| Compound | Symmetry | Case | Theory | Remark | Result |
|---|---|---|---|---|---|
| amorphous In-Ga-Zn oxide (In:Ga:Zn = 1:2:1) | - | O atom (bonded to 1 In, 1 Ga and 1 Zn; 2.98 Å from the defect) at an O vacancy (charge 0; the missing O was bonded to 2 Ga and 1 Zn; nearest metals Zn at 1.6 Å, Ga at 1.6 Å, Ga at 1.6 Å, Ga at 3.1 Å and Ga at 3.3 Å) | r²SCAN | not checked against measurements; a learned potential made the glass; with the core hole its sign may differ | O 1s binding energy shift in the initial-state approximation, relative to the O mean in the pristine film -0.14 eV; initial-state O 1s core-level binding energy shift relative to the same atom in the defect-free structure -0.13 eV |
| anatase (titanium(IV) oxide) | - | hydrogen–yttrium defect pair (H_i–Y_Ti), charge state 0 | r²SCAN | - | mean Bader charge on 2 O atoms at 3.8 Å from the defect centre -1.17 e; Bader charge of one O atom 4.1 Å from the defect center -1.17 e; Bader charge of one O atom 5.6 Å from the defect center -1.15 e |
| gas-phase reaction Rh(allyl)3 + NH3 → Rh(allyl)2(NH2) + propene | - | - | ωB97M-V//PBE0-D3(BJ) | not checked against measurements | ΔH_rxn at 298 K 81.9 kJ mol⁻¹; Gibbs free energy of reaction at 298 K and 1 bar 71 kJ mol⁻¹; Gibbs free energy of reaction at 500 K and 1 bar 64 kJ mol⁻¹; Gibbs free energy of reaction at 700 K and 1 bar 58 kJ mol⁻¹ |
| amorphous oxide with a metal composition of In:Ga:Zn = 1:1:4 | - | Zn atom (bonded to 5 O at 2.00 to 2.24 Å), defect-free quenched configuration #1 | r²SCAN | such values missed their lab check; a learned potential made the glass | nuclear quadrupole coupling constant C_Q of ⁶⁷Zn 13.5 MHz; electric field gradient asymmetry parameter 0.28 |
| the gas-phase dissociative ionization e⁻ + GeHEt2 → GeHEt⁺ + C2H5 + 2 e⁻ | - | - | ωB97M-V//ωB97X-D3(BJ) | not checked against measurements | thermochemical onset at 0 K 10.06 eV |
| copper | No. 225 | interstitial C paired with Ru substituting for Cu, supercell size: 108 sites | r²SCAN | - | d(Ru–C) in the lowest-energy structure found 1.84 Å |
| initially unpassivated aluminum (100) surface with chlorine adsorbed to an areal density of 12.6 atoms/nm² | - | reaction HCl(g) → Cl(surface) + 1/2 H2(g), A = 1.27 nm² per surface cell | rev-vdW-DF2//r²SCAN+rVV10 | r2SCAN+rVV10 missed its lab check; a rebuilt layer, which a real surface needn't reach | ΔE_r averaged over coverage from 0 to this value -1.37 eV |
| dissociation of adsorbed AlHCl into adsorbed AlCl and H on Rh(111) | - | - | harmonic transition-state theory on r²SCAN+rVV10//rev-vdW-DF2 | the same calculation in rev-vdW-DF2 missed its lab check on barriers; the slab's lower magnetic state isn't used | log₁₀(k_−1/s⁻¹), reverse step, per site with θ = 1 for each reacting adsorbate, T = 300 °C 12.8 |
| the gas-phase ion-pair formation e⁻ + GeCl2(SMe2) → GeCl(SMe2)⁺ + Cl⁻ + e⁻ | - | - | r²SCAN-D4//ωB97X-D3(BJ) | not checked against measurements | thermochemical onset at 0 K 6.80 eV |
| densified glassy SiO2 | - | one NH3 molecule, energetically preferred site in one glass model, centered 2.07 Å from the nearest atom of the unperturbed network, closest approach H–O at 1.91 Å, guest at rest | r²SCAN+rVV10 | the glass is a bond-switching model | net charge of the molecule from Bader analysis 0.05 e; maximum intramolecular bond length d_max 1.032 Å; maximum host-atom displacement 0.60 Å; host strain energy 1.78 eV |
| N on O's site in amorphous Ga2O3 | - | at an O site originally bonded to Ga at 1.85 Å, Ga at 1.85 Å, Ga at 1.96 Å, Fermi level at the conduction band minimum, against ½N2 and ½O2 | HISS | a learned potential made the glass; not checked against measurements, and a related check on crystals missed; a single hole may be bound too weakly; one site in one model | charged-state formation energy (q = 0) 5.11 eV |
| Mo(110) (clean surface) | - | reaction MoF6 → MoF4* + F* + F* (in which further bonds part too), slab cell with a surface area of 1.12 nm² | rev-vdW-DF2//r²SCAN+rVV10 | r2SCAN+rVV10 missed its lab check on barriers | ΔE‡ (from the adsorbed state) 0.04 eV; transition-state level, with the zero of energy at the separated reactants -2.55 eV |
| indium zinc oxide (amorphous, 1 In per 3 Zn) | - | In atom (bonded to 6 O; 3.85 Å from the defect) at interstitial H (charge +1; as a hydroxyl; nearest metals Zn at 2.4 Å, Zn at 2.4 Å, Zn at 2.4 Å, In at 2.5 Å and In at 2.7 Å) | LAK on r²SCAN geometries | such values missed their lab check, which had only other elements; a learned potential made the glass | quadrupole coupling constant C_Q of ¹¹⁵In -139 MHz |
| dissociative ionization of gaseous ReO3H into ReO2H + O⁺ + 2 e⁻ by electron impact | - | - | CCSD(T)//ωB97X-D3(BJ) | not checked against measurements; a large triples correction; a ground state's spin is unsure | thermochemical onset at 0 K 20.23 eV |
| alpha-SnO | P4/nmm | Cd on Sn's site | DD-RSH-CAM | this method missed its lab check | sole stable charge state 0.00 e |
| gas-phase reaction GeMe3(tBu) → GeHMe3 + Me2C=CH2 | - | - | r²SCAN-D4//PBE0-D3(BJ) | not checked against measurements | ΔH_rxn at 298 K 93.4 kJ mol⁻¹ |
| amorphous In-Ga-Zn oxide (In:Ga:Zn = 5:1:3) | - | O atom (bonded to 2 In and 1 Ga; 3.68 Å from the defect) at an O vacancy (charge 0; the missing O was bonded to 2 In, 1 Ga and 1 Zn; nearest metals Ga at 1.7 Å, Zn at 1.7 Å, In at 2.5 Å, In at 3.0 Å and Ga at 3.5 Å) | HSE06 on r²SCAN geometries | such values missed their lab check; a learned potential made the glass | ¹⁷O quadrupole coupling C_Q (eQV_zz/h) 5.18 MHz |
| gaseous CHClI2 | - | name: chlorodiiodomethane | CCSD(T)//ωB97X-D3(BJ) | not checked against measurements | adiabatic ionisation potential (AIP) for forming the rearranged cation 9.20 eV; EA_vert 0.58 eV; adiabatic electron affinity (AEA) with the anion as a loose complex of fragments 1.50 eV |
| Ti-doped polar orthorhombic Hf0.5Zr0.5O2 (Pca2₁) with Ti on 6.25% of cation sites | - | (111) thin film, in-plane biaxial strain -3%, one Hf15Zr15Ti2O64 quasirandom supercell, homogeneous ferroelectric switching along the Pbcm path in which O²⁻ penetrates the cation planes | r²SCAN | not checked against measurements | switching barrier E_b 118.0 meV per formula unit; ΔE between final and initial polarization states, E_final − E_initial, with dopants kept on their original sites -4.2 meV per formula unit; spontaneous polarization P_s (half the switched charge along c) 67.1 μC cm⁻² |
| (2×1)-reconstructed Si(100) carrying one Cl on every dimer atom | - | etch step (*Si)2(*SiCl)GeCl + HCl(g) → (*Si)2GeCl2 + *SiHCl (HCl breaking the Ge-Si dimer bond; Ge in place of the reacting Si atom), A = 1.18 nm² per surface cell | r²SCAN+rVV10 | this method missed its lab check on barriers; a lower path may exist | ΔE‡ relative to the adsorbed state 1.96 eV; relative energy of the transition state, with the separated reactants as zero 1.78 eV; reverse barrier 1.50 eV |
| Si-Br bond breaking in SiH3-Br (etch species: OH⁻, solvent: water) | - | explicit solvation by 3 extra waters, 1 molar etchant, direct channel, not via an adduct | ωB97M-V/SMD//B3LYP-D4 | this method missed its lab check; no saddle was found, so a constrained structure stands in for it; in ωB97M-V/SMD it lies below a neighboring minimum, so is no barrier from that side | relative free energy of the TS (Si-O formation, Si-Br cleavage and H transfer, separated reactants = 0, 25 °C) 29.6 kJ mol⁻¹ |
| GaN in the flat-layer P6_3/mmc-type hexagonal structure (planarity imposed), 20.8% of cation sites occupied by Sc | - | unstressed, disorder represented by a single Ga38Sc10N48 quasirandom cell | r²SCAN+rVV10 | - | effective coordination number around Ga 3.9; mean interatomic distance from Ga to its bonded neighbors 1.978 Å; effective coordination number around Sc 4.6; mean interatomic distance from Sc to its bonded neighbors 2.113 Å; effective coordination number around N 4.0; mean interatomic distance from N to its bonded neighbors 2.003 Å |
| c-diindium trioxide | - | oxygen–silicon defect pair (O_i–Si_In), charge +2, spin 1/2, on the In site with 6 O at a mean 2.19 Å, about C1 symmetry, nucleus: In with 6 O at 2.11 to 2.21 Å, 2.6 Å from the atom with the most spin | HSE06 | the isotropic part lacks core polarization | ¹¹⁵In isotropic hyperfine constant -18.8 MHz; b(¹¹⁵In) (A∥ = a + 2b) -0.60 MHz |
| reaction Co(Cp)* → Co* + (Cp)* on Al/Co-terminated CoAl(110) | - | - | rev-vdW-DF2 | this method puts whole depositions too far uphill; the program warned about an electronic state | reaction energy with each species adsorbed separately 0.71 eV |